Simulation summary

formula & space group & functional & remark & E_form [eV/atom] \\
\hline
VSnS3Se & P3m1 & PBE & doubtful: it includes the strain energy of another functional's geometry & -0.49 \\
SnGeTe4 & P-3m1 & LDA & doubtful: it includes the strain energy of another functional's geometry & -0.05 \\